Simulation summary

According to LDA, Au2 Ga3 Ir2 Si3 in #6 has a mean distance from the Si site to its first shell of neighbours of 2.777 Å.